{"compound": "Zn-Zr co-doped wurtzite GaN with 16.7% Zn and 16.7% Zr on the cation sites", "system": "(0001) thin film under 0% biaxial strain, one quasirandom Ga32Zn8Zr8N48 supercell", "method": "r²SCAN+rVV10", "remark": "not checked against measurements", "c-axis longitudinal speed of sound under open-circuit conditions [km s⁻¹]": 7.00}
{"compound": "an interstitial O2 molecule in amorphous In-Ga-Zn oxide (In:Ga:Zn = 2:3:1)", "system": "mean over sites beside voids", "method": "DD-PBE0", "remark": "a learned potential made the glass; not checked against measurements, and a related check on crystals missed", "(0/2-) charge transition level below the CBM [eV]": 1.11, "(0/1-) charge transition level below the CBM [eV]": 1.05, "(1-/2-) charge transition level below the CBM [eV]": 1.14}
{"compound": "the gas-phase reaction IrCl2 → IrCl + Cl", "method": "PBE0-D3(BJ)", "remark": "not checked against measurements; spin-orbit coupling is treated only roughly", "DH_298 (bond dissociation enthalpy) [kJ/mol]": 401.8, "reaction entropy ΔSr (298 K, 1 bar) [J/(mol K)]": 130}
{"compound": "dissociation of adsorbed NHNH into adsorbed NHN and H on Mo/N-terminated β-Mo2N(001)", "method": "optB88-vdW//rev-vdW-DF2", "remark": "not checked against measurements", "energy change of the surface reaction, each species adsorbed on its own [eV]": -0.03}
{"compound": "wurtzite GaN", "system": "interstitial iron atom, charge +1, spin 3/2, about C3v symmetry, nucleus: Ga with 4 N at 1.94 to 1.97 Å, 4.06 Å from the atom with the most spin, mean of 3 alike", "method": "r²SCAN on HSE06 geometries", "remark": "the isotropic part lacks core polarization; in a test radical the isotropic part was over 25% off the all-electron value", "⁶⁹Ga isotropic hyperfine coupling [MHz]": 11.9, "axial hyperfine coupling constant b of ⁶⁹Ga (with A∥ = a + 2b) [MHz]": 0.95}
{"compound": "chlorine-passivated germanium (110) surface", "system": "reaction SiCl2(g) + Cl* → SiCl3* (insertion in a surface bond) at a surface Ge atom, lateral cell area of 1.36 nm²", "method": "transition-state theory on ωB97M-V//r²SCAN+rVV10 with a CCSD(T) cluster correction", "remark": "not checked against measurements; includes the strain of a crowded layer", "common logarithm of the barrier-crossing frequency per free site, in s⁻¹, from the gas at 1 Torr and 300 °C": -2.5, "common logarithm of the barrier-crossing frequency per free site, in s⁻¹, from the gas at 1 Torr and 400 °C": -1.9, "common logarithm of the barrier-crossing frequency per free site, in s⁻¹, from the gas at 1 Torr and 500 °C": -1.5, "log10 of the rate coefficient in s⁻¹ for crossing the barrier out of the adsorbed state at 300 °C": 5.0, "log10 of the rate coefficient in s⁻¹ for crossing the barrier out of the adsorbed state at 400 °C": 6.0, "log10 of the rate coefficient in s⁻¹ for crossing the barrier out of the adsorbed state at 500 °C": 6.7}
{"compound": "InGaZnO4 in the amorphous phase", "system": "O atom (bonded to 1 In and 2 Ga; 3.62 Å from the defect) at interstitial H (charge -1; as H on metal; nearest metals Ga at 1.6 Å, Zn at 2.9 Å, Ga at 3.2 Å, In at 3.2 Å and Ga at 3.3 Å)", "method": "DFT-r2SCAN", "remark": "such values missed their lab check; a learned potential made the glass; usually not the lowest form at this charge", "electric quadrupole coupling constant C_Q of the O-17 nucleus [MHz]": 4.78, "ηQ": 0.16}
{"compound": "fluorinated α-Al2O3(0001), θ(F) = 15.3 nm⁻²", "system": "reaction Al(OH)3* → Al vacancy + Al(OH)3(g) at a top Al atom (originally bonded to 3 O and 3 F), A = 1.37 nm² per surface cell", "method": "r²SCAN+rVV10", "remark": "not checked against measurements", "energy to desorb the etch product [eV]": 5.35}
{"compound": "isolated slab of 12 cation layers cleaved from bulk rutile TiO2 (P42/mnm) along the (001) plane", "system": "uncovered surfaces", "method": "LDA on r²SCAN+rVV10 geometries", "remark": "not checked against measurements", "γ_surf (mean of both faces) [J/m²]": 1.61, "magnitude of the vacuum-level step across the film [eV]": 0.01}
{"compound": "amorphous Ga-Zn-O with Ga:Zn = 1:5", "system": "O atom (bonded to 1 Ga and 3 Zn; 2.83 Å from the defect) at an O vacancy holding one H (charge +1; as H on metal; the missing O was bonded to 2 Ga and 1 Zn; nearest metals Ga at 1.7 Å, Zn at 1.8 Å, Ga at 3.0 Å, Zn at 3.5 Å and Zn at 3.5 Å)", "method": "HSE06 on r²SCAN geometries", "remark": "such values missed their lab check; a learned potential made the glass; includes a lasting rearrangement of the glass", "electric quadrupole coupling constant C_Q of the O-17 nucleus [MHz]": 2.93}
{"compound": "Cs5Cd2Tl11", "space_group": "Amm2, orthorhombic", "system": "after r2SCAN structural relaxation, unit cell with a < c < b", "method": "r²SCAN + spin-orbit coupling + Boltzmann transport with a constant relaxation time", "remark": "the same calculation in r2SCAN missed its lab check on Hall coefficients for a constant mean free path; so anisotropic that a polycrystal's value can lie far from the mean", "ordinary RH (B ∥ a, B → 0, 295 K) [×10⁻¹⁰ m³/C]": 186, "295 K ordinary Hall coeff. (low field, B along b, − for electrons, + for holes) [×10⁻¹⁰ m³/C]": 116, "low-field ordinary RH (295 K, H ∥ c) [×10⁻¹⁰ m³/C]": 117, "ordinary Hall coefficient R0 in the weak-field limit at 295 K, averaged over directions (negative for electron-like carriers) [×10⁻¹⁰ m³/C]": 140}
{"compound": "bond scission of adsorbed CHC(C)O that gives CC(C)O* and H* on ruthenium (10-15)", "method": "optB88-vdW//rev-vdW-DF2", "remark": "not checked against measurements", "energy change of the surface reaction, each species adsorbed on its own [eV]": 0.08}
{"compound": "the gas-phase dissociative electron attachment e⁻ + AlCl3(SMe2) → AlCl2(SMe2) + Cl⁻", "method": "ωB97M-V//ωB97X-D3(BJ)", "remark": "not checked against measurements", "0 K thermochemical limit for the reaction [eV]": 1.77}
{"compound": "second saddle point on the path by which water, aided by HF, cleaves the Si–O bond of the SiO2 model compound Si(OSiH3)2F-OSiH3 in aqueous solution", "system": "3 further explicit waters, etchant at 1 mol/L, associative path; at this point: Si-O breaks and 3 H transfers", "method": "B3LYP-D4/C-PCM", "Si-O bond distance (bond to the leaving group) [Å]": 1.805, "imaginary frequency (absolute value) [cm⁻¹]": 518}
{"compound": "bond scission of adsorbed MoOF that gives MoF* and O* on molybdenum (321)", "method": "rev-vdW-DF2", "remark": "this method missed its lab check", "activation energy (Ea) relative to the adsorbed reactant state [eV]": 0.57}
{"compound": "F-substituted θ-CuAl2(001) (Al-terminated, one Al → F, site depth 2.3 Å)", "system": "optimized geometry has F off its nominal site", "method": "rev-vdW-DF2", "remark": "this method missed its lab check on pure metals", "E_f(F_Al) vs. HF(g) − 0.5 H2(g) and solid Al [eV]": 0.15, "seg. energy (ref. like site at depth 4.7 Å, negative favors this site) [eV]": -0.09}
{"compound": "gas-phase reaction Zn(C2H5)Cl → ZnCl + C2H5", "method": "a collision-limit estimate on PBE0-D3(BJ) with Lindemann falloff", "remark": "not checked against measurements", "log₁₀ kub (s⁻¹), upper bound at T = 300 °C and p(N2) = 100 Pa": -7.3}
{"compound": "Al-doped rutile TiO2 with 1 Al replacing Ti and 1 interstitial H per 8 formula units", "system": "lowest-energy configuration found, (110) film under 0% biaxial strain, space group P1, ideal rutile axes with a ≤ b", "method": "DFT-PBEsol", "remark": "not checked against measurements; the cell is polar, so this may be a frozen ferroelectric's response; undoped rutile TiO2 comes out much too soft; includes local shifts around the defects", "polarization estimated from nominal ionic charges [μC/cm2]": 11.9}
{"compound": "adsorbed N atom on the Si-terminated TiSi(210) surface (b < c < a)", "method": "r²SCAN+rVV10//rev-vdW-DF2", "remark": "the same calculation in rev-vdW-DF2 missed its lab check", "E_f (vs. NH3(g), H2(g)) [eV]": -0.29}
{"compound": "Cu", "space_group": "Fm-3m", "system": "Sb on Cu's site at the extrinsic stacking fault on (111)", "method": "DFT-r2SCAN", "remark": "this method missed its lab check", "change in fault energy per 1% of sites, estimated for a dilute random solid solution [mJ/m²]": -12.9}
{"compound": "AlN(0001) with a mixed termination of 75% Al–NH2 and 25% Al–NH3, after Br replaces 6.0 × 10¹⁴ NH2 per cm²", "system": "reaction NH2(surface) + HBr(g) → Br(surface) + NH3(g), A = 1.00 nm² per surface cell", "method": "(RPA+rSE)@PBEsol//r²SCAN+rVV10", "remark": "not checked against measurements; a rebuilt layer, which a real surface needn't reach; the polar slab has an unscreened field", "ΔEr averaged over coverage from 0 to this value [eV]": -0.66}
{"compound": "atomistic model 2 of the all-amorphous HfO2-on-SiO2 stack", "system": "model's 14 O atoms bonded to one Hf and one Si in the amorphous SiO2 in a stack", "method": "PBEsol on HSE06 geometries", "remark": "atoms' shifts narrowly missed their lab check; one small model of the interface; includes this model's interface dipole", "mean O 1s chemical shift (initial state) from the average binding energy in the bulk-like region of the amorphous HfO2 [eV]": -0.59, "minimum O 1s binding energy shift without final-state screening, measured from the average line inside the amorphous HfO2 [eV]": -1.04, "maximum initial-state O 1s binding energy minus the corresponding average inside the amorphous HfO2 [eV]": -0.29}
{"compound": "4H-SiC", "space_group": "P6_3mc, hexagonal", "system": "substitutional germanium on the silicon site adjacent to an interstitial hydrogen atom, 4H polytype, charge 0, spin 1/2, on the quasi-cubic site of Si, about Cs symmetry, nucleus: Ge with 4 C at 1.95 to 1.96 Å, part of the defect, 2.5 Å from the atom with the most spin", "method": "r²SCAN on HSE06 geometries", "remark": "this charge is never the stable one", "CQ(⁷³Ge) [MHz]": -2.13, "Voronoi atomic spin population ρ [electrons]": 0.003}
{"compound": "OH⁻-mediated Si–Ge bond scission in the SiGe model cluster Si(SiH3)2(OH)-GeH3 in water", "system": "direct mechanism with no adduct intermediate, 3 additional explicit waters, etchant concentration 1 mol/L", "method": "PBE0-D3(BJ)/SMD//B3LYP-D4", "remark": "this method missed its lab check", "ΔGRC relative to isolated reactants (T = 25 °C) [kJ/mol]": -19.1, "G(TS1) − G(separated reactants) for Si-O formation and Si-Ge cleavage at 25 °C [kJ/mol]": 45.3, "Gibbs free energy of the intermediate (bond cleaved, new group on the central atom) relative to the separated reactants at 25 °C [kJ/mol]": -12.7, "G_rel of the 2nd TS (H transfer, 25 °C, reference: reactants at infinite separation) [kJ/mol]": 0.4, "free energy of the product complex with respect to the isolated reactants at 25 °C [kJ/mol]": -64.7}
{"compound": "clean TiN(100) surface", "system": "reaction Mo(NMe2)4 → C8H23MoN4* + H* (by C-H scission, on the surface's metal atoms; Mo(NMe2)4 = tetrakis(dimethylamido)molybdenum) at a full inhibitor layer of acetic acid (bound by AcOH → C2H3O2* + ½ H2; 5.6 per nm²), slab cell with a surface area of 1.78 nm²", "method": "optB88-vdW//r²SCAN+rVV10", "remark": "not checked against measurements; from a constrained structure, not a true saddle; its electronic state is in doubt", "Ea from the adsorbed state [eV]": 3.37}
{"compound": "TiO2 with a rutile-type crystal structure", "system": "(111) thin film under 50% of the strain needed to match the IrO2 lattice, space group C2/m, parent rutile axes a ≤ b, single-domain state at 0 K, strain held fixed", "method": "r²SCAN+rVV10 with PBEsol's Born charges and ε∞", "remark": "this method missed its lab check; its symmetry isn't settled; undoped rutile TiO2 comes out much too soft", "out-of-plane differential permittivity averaged over fields from −1 to +1 MV/cm": 291, "P(1 MV/cm) − P(0) along the film normal [μC/cm2]": 25.68, "stored energy density U (E = 1 MV/cm, out of plane) [J/cm³]": 12.58}
{"compound": "gaseous Si(iPr)F3", "system": "name: trifluoro(isopropyl)silane", "method": "B2GP-PLYP-D3(BJ)//ωB97X-D3(BJ)", "remark": "the ion is at best metastable; a dipole-bound anion wouldn't show in this basis", "adiabatic electron affinity EA_ad [eV]": -0.94}
{"compound": "CH3C(N)NC* on Al/Co-terminated CoAl(110)", "method": "rev-vdW-DF2", "remark": "the program warned about an electronic state", "internal C-H bond length of the adsorbate [Å]": 1.10}
{"compound": "the reaction CH2C* → CH2* + C* on Al/Ir-terminated IrAl(110)", "method": "harmonic transition-state theory on rev-vdW-DF2", "remark": "this method missed its lab check on barriers", "lg(k_fwd/s⁻¹) at 200 °C": -8.6, "lg(k_fwd/s⁻¹) at 300 °C": -4.9, "lg(k_fwd/s⁻¹) at 400 °C": -2.3, "log₁₀(k_−1/s⁻¹), reverse step, per site with θ = 1 for each reacting adsorbate, T = 300 °C": 4.5}
{"compound": "beta-Si3N4", "system": "substitutional phosphorus on the silicon site adjacent to substitutional phosphorus on the silicon site, charge +1, spin 1/2, about C1 symmetry, nucleus: Si with 4 N at 1.72 to 1.76 Å, 3.02 Å from the atom with the most spin", "method": "PBEsol on HSE06 geometries", "remark": "this charge is never the stable one", "Voronoi atomic spin population ρ [electrons]": 0.009}
{"compound": "clean Si(001)-(2×1) surface", "system": "band of the wag of SiH2 bonded to Ge and Si (one mode per cell) at the reacting site after the step Si2H6(g) → Si2H5* + H* (at neighbouring atoms of two dimers in one row (bare Si and bare Ge)), A_cell = 2.4 nm²", "method": "rev-vdW-DF2", "remark": "the product may have lower forms", "harmonic vibrational frequency [cm⁻¹]": 648}
{"compound": "a stack of amorphous Ta2O5 between TiN(001) electrodes with 5.2 more O per nm²", "system": "interface 1", "method": "DFT-HSE06", "remark": "one small model of the interface; this method failed its lab check on electron barriers", "hole Schottky barrier height at the metal/oxide interface [eV]": 3.43}